DFT results

r2SCAN+U run on InMoF6 [R-3] (remark: the magnetic order is undecided) finished: net spin moment = 0.38 μ_B/atom
PBE run on rhombohedral BaMo6Se6S2 [R-3] finished: formation enthalpy = -0.81 eV/atom
r2SCAN+U run on MnV3O6 [P1] finished: maximum local moment m_max = 4.07 μB, saturation magnetic polarisation J_s = 0.00 T, energy of the lowest non-ferromagnetic order relative to the ferromagnetic state = -15 meV per magnetic atom
r2SCAN+rVV10 run on Hf2O3Se [P21] finished: calculated smallest direct gap = 3.32 eV
r2SCAN run on hexagonal RbLiTe [P63/mmc] finished: formation enthalpy = -1.22 eV/atom
r2SCAN run on hexagonal ordered K0.5Na0.5Sn2As2 [P-6m2] finished: volume = 27.4 A^3/atom
HSE06+D3 run on monoclinic C4N4S4 [C2/m] finished: formation enthalpy = 0.32 eV/atom
PBE run on orthorhombic LiBeH3 [Pnma] finished: net spin moment = 0.00 μ_B/atom
r2SCAN+U run on orthorhombic CoAsO4 [Cmcm] finished: ρ = 4.78 g/cm³, ΔE vs. competing phases = 46 meV atom⁻¹
r2SCAN+rVV10 run on tetragonal RbSr2Br4Cl [I4/mcm] finished: formation enthalpy = -2.41 eV/atom
DD-r2SCANH with spin-orbit coupling run on hexagonal Ba12Cl5F19 [P-62m] finished: bandgap difference (lowest direct − fundamental, DD-r2SCANH) = 0.00 eV
r2SCAN run on orthorhombic VMn6Ge6 [Immm] finished: formation enthalpy = -0.11 eV/atom
r2SCAN run on monoclinic V4O7(OH) [Pm] finished: calculated band gap = 0.00 eV
r2SCAN run on tetragonal barium diuranate [I4/mmm] finished: volume = 14.8 A^3/atom
PBE run on trigonal FeTiS2 [P-3m1], no spin finished: formation enthalpy = -0.87 eV/atom
PBE run on cubic FeBe2H6 [Fm-3m] finished: ρ = 2.82 g/cm³, ΔE vs. competing phases = 197 meV atom⁻¹, E_coh = 2.78 eV/atom
r2SCAN run on CuCr2O4 [I41/amd], transition: Curie finished: energy cost of spin disorder = 34 meV per spin, proportion of spin magnitude preserved under magnetic disorder = 99 %, pressure change ΔP induced by magnetic disorder = -0.1 GPa
rev-vdW-DF2 run on cubic TiSBr [F-43m] (remark: the magnetic order is undecided) finished: net spin moment = 0.00 μ_B/atom
PBE run on hexagonal TiCoB [P-62m], compare: mixture finished: PBE-optimized volume = 10.27 A^3/atom, PBE formation energy = -0.717 eV/atom
r2SCAN run on tetragonal CaRu2Ge2 [I4/mmm] finished: G-modulus = 56 GPa, Young modulus = 144 GPa
r2SCAN+U run on orthorhombic BeFeF4 [Cmcm] finished: net spin moment = 0.00 μ_B/atom
the RPA on formation and cohesion (on PBE's orbitals) run on B2 ZrOs finished: RPA formation energy = -0.57 eV/atom, cohesive energy in the random-phase approximation = 7.62 eV/atom
r2SCAN+rVV10 run on triclinic HgSc2Se4 [P-1] finished: bulk elastic modulus = 38 GPa
r2SCAN run on orthorhombic CrThS3 [Pnma] finished: average voltage vs. Li down to 0.05 V = 0.80 V, specific capacity for lithium down to 0.05 V = 423 mAh/g, volumetric change when discharged against lithium to a 0.05 V cut-off = 75 %